r2SCAN+rVV10 gives Mg/Si(100)-p(2×2) (single adatom, clean surface with buckled dimers) (no chemical reaction with the support) (remark: this method missed its lab check; may include a change of the surface itself) an E$_{bind}$ vs. free atom (> 0 if bound) of 2.23 eV.